Calculated properties

At the rev-vdW-DF2//r2SCAN+rVV10 level, the etch step (*O)3Si(NH2) + HF(g) + H2O(g) → (*O)3SiF + H2O(g) + NH3(g) (HF replacing NH2, with H2O as the proton's relay) on α-cristobalite SiO2(101) with 4.9 single silanols per nm² (1.63 nm² cell) (remark: r2SCAN+rVV10 missed its lab check on barriers; a higher saddle may lie on the way; a proton is already shared or passed in the adsorbed state; other bonds change too) shows a ΔE‡ relative to the adsorbed reactants of 0.72 eV.

At the HSE06-D3(BJ)//r2SCAN+rVV10 with a CCSD(T) cluster correction level, the etch step (*Si)2(*SiH)Si• + CH2F2(g) → (*Si)2(*SiH)SiF + CH2F(g) (the dangling bond taking F from CH2F2) on Si(100)(2×1) with two H atoms per dimer (one on each Si) (1.18 nm² cell) (remark: this method missed its lab check on barriers; semilocal DFT tends to lower or remove radicals' barriers) shows a ΔE‡ relative to the adsorbed reactants of 1.44 eV, a ΔE‡ measured from the separated reactants of 1.26 eV, a ΔE‡_rev (adsorbed products → TS) of 2.07 eV and an overall barrier height (greatest energy of any state above any preceding one, desorption steps included) of 1.44 eV.

According to HSE06-D3(BJ)//r2SCAN+rVV10 with a ωB97M-V cluster correction, the reaction N-H* + Ti(OEt)4 → N-Ti(OEt)3* + EtOH (first ligand exchange) on β-phase Si$_{3}$N$_{4}$(0001) at coverages of 6.0 NH$_{2}$ nm⁻² and 6.0 NH nm⁻² (1.50 nm² cell) (remark: r2SCAN+rVV10 missed its lab check on barriers) has a barrier height ΔE‡ referenced to the adsorbed reactant state of 0.79 eV, an E(TS) − E(separated reactants) of -0.37 eV, a ΔE‡_rev (adsorbed products → TS) of 0.29 eV and an overall kinetic barrier (largest E$_{later}$ − E$_{earlier}$ over all pairs of states, counting desorption) of 1.08 eV.

According to HSE06-D3(BJ)//r2SCAN+rVV10 with a ωB97M-V cluster correction, the etch step (*Ge)(*GeH)2Ge• + C2F6(g) → (*Ge)(*GeH)2GeF + CF3(CF2)(g) (the dangling bond taking F from C2F6) on Ge(110) surface with each topmost Ge atom bonded to one H atom (1.36 nm² cell) (remark: r2SCAN+rVV10 missed its lab check on barriers; semilocal DFT tends to lower or remove radicals' barriers) has a ΔE‡ relative to the adsorbed reactants of 1.73 eV, a ΔE‡ measured from the separated reactants of 1.56 eV, a ΔE‡_rev (adsorbed products → TS) of 1.22 eV and an overall barrier height (greatest energy of any state above any preceding one, desorption steps included) of 1.73 eV.

At the rev-vdW-DF2//r2SCAN+rVV10 level, the reaction Hf(NMe2)4 → Hf(NMe2)3* + NMe2* (dissociative adsorption) on bare Ta(110) facet (1.23 nm² cell) (remark: r2SCAN+rVV10 missed its lab check on barriers) shows a forward reaction barrier from the adsorbed state of 0.53 eV, an apparent barrier referenced to separated reactants of -2.33 eV and an E$_{a}$,rev of 0.04 eV.

At the HSE06-D3(BJ)//r2SCAN+rVV10 level, the reaction H2S(g) → SH* + H* (dissociative adsorption) at two atoms of one trimer (bare As and bare As) on clean GaAs(111)B-(2×2) surface (1.66 nm² cell) (remark: r2SCAN+rVV10 missed its lab check on barriers) shows a forward reaction barrier from the adsorbed state of 1.83 eV, an apparent barrier referenced to separated reactants of 1.50 eV and an overall reaction barrier, maximum energy rise from any state to a subsequent state of 1.83 eV.

At the RPBE//r2SCAN+rVV10 level, the reaction Si-H* + SiH2(NEt2)2 → Si-SiH2(NEt2)* + HNEt2 (ligand exchange on a hydrogen-ended surface) on Si$_{0.5}$Ge$_{0.5}$(100)(2×1)-H with all dimer atoms singly H-terminated (1.22 nm² cell) (remark: not checked against measurements; a higher saddle may lie on the way; a lower path may exist; one random arrangement of the alloy; the saddle covers only part of the step) shows a forward reaction barrier from the adsorbed state of 0.97 eV, an apparent barrier referenced to separated reactants of 1.47 eV and an overall kinetic barrier for reaction and desorption (largest cumulative climb between any state and a later one) of 1.47 eV.